Compound & Case & Functional & Remark & Result \\
\hline
CHC-covered Si-terminated IrSi(011) (cell axes b < a < c) & slab cell with a surface area of 1.57 nm² & optB88-vdW//rev-vdW-DF2 & not checked against measurements & mean formation energy per adsorbate (0.6 per nm², against CH4(g) and H2(g)) 3.30 eV; mean formation energy per adsorbate (2.5 per nm², against CH4(g) and H2(g)) 3.26 eV; mean formation energy per adsorbate (10.2 per nm², against CH4(g) and H2(g)) 3.72 eV \\
nickel (111) surface with adsorbed NH & slab cell with a surface area of 0.85 nm² & rev-vdW-DF2 & not checked against measurements; the surface itself rearranges; lies above a mixture of thinner and denser layers in rev-vdW-DF2 & mean formation energy per adsorbate (10.6 per nm², against NH3(g) and H2(g)) 0.26 eV \\
an adlayer of SiH on Mo(111) & 1.2 nm² cell & rev-vdW-DF2 & - & mean formation energy per adsorbate (13.3 per nm², against SiH4(g) and H2(g)) -1.33 eV; mean formation energy per adsorbate (14.1 per nm², against SiH4(g) and H2(g)) -1.24 eV \\
an adlayer of atomic Ti on Si-terminated C49-TiSi2(021) (axes a < c < b) & 1.36 nm² cell & optB88-vdW//rev-vdW-DF2 & not checked against measurements; the surface itself rearranges; lies above a mixture of thinner and denser layers in rev-vdW-DF2 & mean formation energy per adsorbate (7.4 per nm², against Ti(s)) -0.14 eV \\
layer of F adatoms on NiSi(010) with Ni/Si termination (lattice constants b < a < c) & slab cell with a surface area of 1.16 nm² & rev-vdW-DF2 & not checked against measurements; the surface itself rearranges; at best metastable in rev-vdW-DF2; may be far too high, as forms that rebuild the surface were set aside & mean formation energy per adsorbate (13.9 per nm², against F2(g)) -3.70 eV; mean formation energy per adsorbate (14.7 per nm², against F2(g)) -3.58 eV \\
an adlayer of TaCp on Al-terminated Al3Ta(110) & 1.86 nm² cell & optB88-vdW//rev-vdW-DF2 & not checked against measurements; at best metastable in rev-vdW-DF2; a forced packing, past saturation & mean formation energy per adsorbate (4.8 per nm², against Ta(s), CH4(g) and H2(g)) 5.76 eV \\
adlayer of MeCp on Si-terminated PtSi(011) (axes b < a < c) & slab cell with a surface area of 1.58 nm² & rev-vdW-DF2 & not checked against measurements & mean formation energy per adsorbate (0.6 per nm², against CH4(g) and H2(g)) 5.10 eV; mean formation energy per adsorbate (1.3 per nm², against CH4(g) and H2(g)) 5.09 eV; mean formation energy per adsorbate (1.9 per nm², against CH4(g) and H2(g)) 5.12 eV; mean formation energy per adsorbate (2.5 per nm², against CH4(g) and H2(g)) 5.13 eV; mean formation energy per adsorbate (3.2 per nm², against CH4(g) and H2(g)) 5.35 eV; mean formation energy per adsorbate (5.1 per nm², against CH4(g) and H2(g)) 5.70 eV \\
iridium (111) surface with adsorbed CH$_{2}$CHCH$_{2}$ & slab cell with a surface area of 1.03 nm² & rev-vdW-DF2 & - & mean formation energy per adsorbate (1.0 per nm², against CH4(g) and H2(g)) 1.60 eV; mean formation energy per adsorbate (1.9 per nm², against CH4(g) and H2(g)) 1.67 eV; mean formation energy per adsorbate (2.9 per nm², against CH4(g) and H2(g)) 1.75 eV; mean formation energy per adsorbate (3.9 per nm², against CH4(g) and H2(g)) 1.82 eV; mean formation energy per adsorbate (4.8 per nm², against CH4(g) and H2(g)) 2.20 eV; mean formation energy per adsorbate (6.8 per nm², against CH4(g) and H2(g)) 2.98 eV \\
cobalt (0001) surface with adsorbed CH$_{2}$CHCH$_{2}$ & slab cell with a surface area of 0.85 nm² & RPBE//rev-vdW-DF2 & not checked against measurements & mean formation energy per adsorbate (1.2 per nm², against CH4(g) and H2(g)) 3.33 eV; mean formation energy per adsorbate (2.4 per nm², against CH4(g) and H2(g)) 3.49 eV; mean formation energy per adsorbate (3.5 per nm², against CH4(g) and H2(g)) 3.56 eV; mean formation energy per adsorbate (4.7 per nm², against CH4(g) and H2(g)) 4.11 eV; mean formation energy per adsorbate (5.9 per nm², against CH4(g) and H2(g)) 4.32 eV \\
rhodium (211) surface with adsorbed SiH & slab cell with a surface area of 1.07 nm² & optB88-vdW//rev-vdW-DF2 & lies above a mixture of thinner and denser layers in rev-vdW-DF2 & mean formation energy per adsorbate (13.1 per nm², against SiH4(g) and H2(g)) -1.43 eV \\
P adatom overlayer on Al/Ir-terminated IrAl(110) & slab cell with a surface area of 1.02 nm² & r2SCAN+rVV10//rev-vdW-DF2 & not checked against measurements & mean formation energy per adsorbate (1.0 per nm², against PH3(g) and H2(g)) -1.45 eV; mean formation energy per adsorbate (3.9 per nm², against PH3(g) and H2(g)) -1.26 eV; mean formation energy per adsorbate (5.9 per nm², against PH3(g) and H2(g)) -1.19 eV; mean formation energy per adsorbate (7.8 per nm², against PH3(g) and H2(g)) -1.02 eV; mean formation energy per adsorbate (9.8 per nm², against PH3(g) and H2(g)) -0.91 eV; mean formation energy per adsorbate (11.7 per nm², against PH3(g) and H2(g)) -0.83 eV \\
ruthenium (0001) surface with adsorbed CHC & slab cell with a surface area of 1.02 nm² & RPBE//rev-vdW-DF2 & - & mean formation energy per adsorbate (1.0 per nm², against CH4(g) and H2(g)) 2.58 eV; mean formation energy per adsorbate (2.9 per nm², against CH4(g) and H2(g)) 2.66 eV; mean formation energy per adsorbate (3.9 per nm², against CH4(g) and H2(g)) 2.72 eV; mean formation energy per adsorbate (4.9 per nm², against CH4(g) and H2(g)) 2.90 eV; mean formation energy per adsorbate (5.9 per nm², against CH4(g) and H2(g)) 3.01 eV; mean formation energy per adsorbate (6.9 per nm², against CH4(g) and H2(g)) 3.17 eV \\
an adlayer of NH2 on Ni-terminated δ-Ni2Si(100) (axes b < a < c) & 1.05 nm² cell & optB88-vdW//rev-vdW-DF2 & not checked against measurements & mean formation energy per adsorbate (1.0 per nm², against NH3(g) and H2(g)) -0.80 eV; mean formation energy per adsorbate (3.8 per nm², against NH3(g) and H2(g)) -0.65 eV; mean formation energy per adsorbate (5.7 per nm², against NH3(g) and H2(g)) -0.54 eV; mean formation energy per adsorbate (7.6 per nm², against NH3(g) and H2(g)) -0.39 eV; mean formation energy per adsorbate (9.6 per nm², against NH3(g) and H2(g)) -0.27 eV \\
atomic nitrogen on the Si-terminated (011) face of RhSi with the MnP structure (lattice axes b < a < c) & slab cell with a surface area of 1.58 nm² & RPBE//rev-vdW-DF2 & not checked against measurements; the surface itself rearranges; at best metastable in rev-vdW-DF2; lies above a mixture of thinner and denser layers in rev-vdW-DF2; the program warned about an electronic state & mean formation energy per adsorbate (13.3 per nm², against N2(g)) 1.15 eV \\
CH-covered Si-terminated NbSi$_{2}$(10-12) & slab cell with a surface area of 1.53 nm² & RPBE//rev-vdW-DF2 & not checked against measurements; the surface itself rearranges; at best metastable in rev-vdW-DF2; a forced packing, past saturation & mean formation energy per adsorbate (11.7 per nm², against CH4(g) and H2(g)) 2.13 eV \\
Ni-covered NiSi$_{2}$(111) surface with Si termination (atomic Ni adlayer) & slab cell with a surface area of 1.15 nm² & r2SCAN+rVV10//rev-vdW-DF2 & not checked against measurements; the surface itself rearranges; may include the slab's own magnetism & mean formation energy per adsorbate (18.2 per nm², against Ni(s)) -0.08 eV \\
Al* on Al/Ru-terminated RuAl(110) & slab cell with a surface area of 1.01 nm² & RPBE//rev-vdW-DF2 & not checked against measurements; at best metastable in rev-vdW-DF2 & mean formation energy per adsorbate (13.8 per nm², against Al(s)) -0.59 eV \\
layer of CHC adsorbed on the silicon-terminated (210) face of TiSi (indexed with b < c < a) & slab cell with a surface area of 0.97 nm² & optB88-vdW//rev-vdW-DF2 & not checked against measurements; the surface itself rearranges; at best metastable in rev-vdW-DF2; lies above a mixture of thinner and denser layers in rev-vdW-DF2 & mean formation energy per adsorbate (8.2 per nm², against CH4(g) and H2(g)) 3.34 eV \\
CHC adsorbed on Al/Rh-terminated RhAl(110) & slab cell with a surface area of 1.01 nm² & rev-vdW-DF2 & not checked against measurements & mean formation energy per adsorbate (1.0 per nm², against CH4(g) and H2(g)) 3.07 eV; mean formation energy per adsorbate (2.0 per nm², against CH4(g) and H2(g)) 3.09 eV; mean formation energy per adsorbate (4.0 per nm², against CH4(g) and H2(g)) 3.07 eV; mean formation energy per adsorbate (4.9 per nm², against CH4(g) and H2(g)) 3.28 eV; mean formation energy per adsorbate (5.9 per nm², against CH4(g) and H2(g)) 3.46 eV; mean formation energy per adsorbate (7.9 per nm², against CH4(g) and H2(g)) 3.85 eV \\
atomic Mo overlayer on the Si-terminated (112) plane of MoSi$_{2}$ with tetragonal crystal structure & slab cell with a surface area of 1.24 nm² & rev-vdW-DF2 & not checked against measurements; the surface itself rearranges; lies above a mixture of thinner and denser layers in rev-vdW-DF2; may be far too high, as forms that rebuild the surface were set aside & mean formation energy per adsorbate (14.5 per nm², against Mo(s)) 0.64 eV \\
copper (111) surface with adsorbed Al(CH$_{3}$) & slab cell with a surface area of 0.9 nm² & optB88-vdW//rev-vdW-DF2 & not checked against measurements; the surface itself rearranges; at best metastable in rev-vdW-DF2 & mean formation energy per adsorbate (12.2 per nm², against Al(s), CH4(g) and H2(g)) 0.50 eV \\
F adatom overlayer on Co/Si-terminated CoSi$_{2}$(110) & slab cell with a surface area of 1.21 nm² & rev-vdW-DF2 & not checked against measurements; the surface itself rearranges & mean formation energy per adsorbate (9.9 per nm², against F2(g)) -3.77 eV; mean formation energy per adsorbate (13.2 per nm², against F2(g)) -3.69 eV \\
adlayer of Cp on Al-terminated γ-TiAl(110) & slab cell with a surface area of 1.83 nm² & optB88-vdW//rev-vdW-DF2 & not checked against measurements & mean formation energy per adsorbate (3.8 per nm², against CH4(g) and H2(g)) 5.47 eV; mean formation energy per adsorbate (4.4 per nm², against CH4(g) and H2(g)) 5.50 eV \\
F adatom overlayer on Si/Ti-terminated Ti$_{5}$Si$_{3}$(0001) & slab cell with a surface area of 1.44 nm² & optB88-vdW//rev-vdW-DF2 & not checked against measurements; the surface itself rearranges; at best metastable in rev-vdW-DF2; its magnetic state may differ from rev-vdW-DF2's; the program warned about an electronic state; may be far too high, as forms that rebuild the surface were set aside & mean formation energy per adsorbate (18.1 per nm², against F2(g)) -3.77 eV \\